Simulation summary

Crystal; Symmetry; Functional; Result
rhombohedral BaAu9In2; R-3m; r²SCAN; "free-carrier plasma energy without interband screening 4.28 eV; smallest eigenvalue of the unscreened plasma frequency tensor 4.06 eV; plasmonic quality factor −ε_1/ε_2 at 633 nm 0.40; opaque-surface solar absorptance α_sol 33 %; daylight transmission at 10 nm thickness 30 %; width of the hyperbolic frequency range 0.00 eV"
Ir4GaAl3; P4/mmm; r²SCAN; "free-carrier plasma energy without interband screening 4.33 eV; smallest eigenvalue of the unscreened plasma frequency tensor 4.19 eV; lowest bulk plasmon energy 21.75 eV; opaque-surface solar absorptance α_sol 49 %; daylight transmission at 10 nm thickness 32 %; width of the hyperbolic frequency range 0.00 eV"
orthorhombic LaCu5In7; Imm2; r²SCAN; "free-carrier plasma energy without interband screening 4.76 eV; smallest eigenvalue of the unscreened plasma frequency tensor 4.61 eV; lowest bulk plasmon energy 12.11 eV; plasmonic quality factor −ε_1/ε_2 at 633 nm 0.58; opaque-surface solar absorptance α_sol 31 %; daylight transmission at 10 nm thickness 16 %"
hexagonal Sc4SiC2S; P-6m2; r²SCAN; "free-carrier plasma energy without interband screening 3.51 eV; smallest eigenvalue of the unscreened plasma frequency tensor 0.08 eV; lowest bulk plasmon energy 0.92 eV; threshold photon energy ħω_ib for interband absorption 0.97 eV; width of the transparency window above the plasmon 0.06 eV; opaque-surface solar absorptance α_sol 55 %"
cubic LuCu6O8Br; Fm-3m; r²SCAN; "free-carrier plasma energy without interband screening 1.28 eV; lowest bulk plasmon energy 12.71 eV; opaque-surface solar absorptance α_sol 72 %; daylight transmission at 10 nm thickness 56 %; mean imaginary dielectric constant ε₂ due to interband transitions at wavelengths of 800 to 2500 nm 7.6"
hexagonal BaPd2In9; P6/mmm; r²SCAN; "free-carrier plasma energy without interband screening 4.07 eV; smallest eigenvalue of the unscreened plasma frequency tensor 4.00 eV; lowest bulk plasmon energy 11.18 eV; plasmonic quality factor −ε_1/ε_2 at 633 nm 0.84; opaque-surface solar absorptance α_sol 27 %; daylight transmission at 10 nm thickness 18 %"
orthorhombic La2YMg2; Cmmm; r²SCAN; "free-carrier plasma energy without interband screening 3.03 eV; smallest eigenvalue of the unscreened plasma frequency tensor 2.40 eV; lowest bulk plasmon energy 10.74 eV; plasmonic quality factor −ε_1/ε_2 at 633 nm 0.52; opaque-surface solar absorptance α_sol 35 %; daylight transmission at 10 nm thickness 24 %"
hexagonal Hf4C2SbP; P-6m2; r²SCAN; "free-carrier plasma energy without interband screening 3.48 eV; smallest eigenvalue of the unscreened plasma frequency tensor 1.30 eV; lowest bulk plasmon energy 19.84 eV; plasmonic quality factor −ε_1/ε_2 at 633 nm 0.03; opaque-surface solar absorptance α_sol 44 %; daylight transmission at 10 nm thickness 31 %"
monoclinic Ca2Mg3Zn4; C2/m; r²SCAN; "free-carrier plasma energy without interband screening 5.14 eV; smallest eigenvalue of the unscreened plasma frequency tensor 4.60 eV; lowest bulk plasmon energy 11.08 eV; plasmonic quality factor −ε_1/ε_2 at 633 nm 1.4; opaque-surface solar absorptance α_sol 22 %; daylight transmission at 10 nm thickness 31 %"
rhombohedral Sr2Mg15Ag2; R-3m; r²SCAN; "free-carrier plasma energy without interband screening 4.17 eV; smallest eigenvalue of the unscreened plasma frequency tensor 3.73 eV; lowest bulk plasmon energy 9.85 eV; plasmonic quality factor −ε_1/ε_2 at 633 nm 1.3; opaque-surface solar absorptance α_sol 21 %; daylight transmission at 10 nm thickness 27 %"
YAgIn2; I4/mmm; r²SCAN; "free-carrier plasma energy without interband screening 4.66 eV; smallest eigenvalue of the unscreened plasma frequency tensor 3.60 eV; lowest bulk plasmon energy 11.87 eV; plasmonic quality factor −ε_1/ε_2 at 633 nm 0.29; opaque-surface solar absorptance α_sol 34 %; daylight transmission at 10 nm thickness 21 %"
LaScAu4Zn2; R-3m; r²SCAN; "free-carrier plasma energy without interband screening 4.84 eV; smallest eigenvalue of the unscreened plasma frequency tensor 3.21 eV; lowest bulk plasmon energy 11.63 eV; plasmonic quality factor −ε_1/ε_2 at 633 nm 0.70; opaque-surface solar absorptance α_sol 33 %; daylight transmission at 10 nm thickness 35 %"